DFT-HSE06 predicts that the (110) surface of Heusler ZrNi2Ga (Fm-3m) (8.5 Å film) has a DOS near EF (about ±0.2 eV) of 0.374 states/eV per atom.
r2SCAN+SOC predicts that trigonal Zr₃C₂N (P3̄m1) has a DOS near EF (about ±0.2 eV) of 0.167 states/eV per atom.
DFT-HSE06 gives tetragonal YCo₂BGe (I4mm) a DOS near EF (about ±0.2 eV) of 0.329 states/eV per atom.
HISS predicts that a slab model of the (100) surface of Ti₂Pd₂Ag (about 15 Å thick (on the ordered crystal's own axes), with Ni for the outermost Pd) has a DOS near EF (about ±0.2 eV) of 0.350 states/eV per atom, a spin polarization near the Fermi level of 2.30 % and a maximum site-projected spin moment of 1.245 μ_B.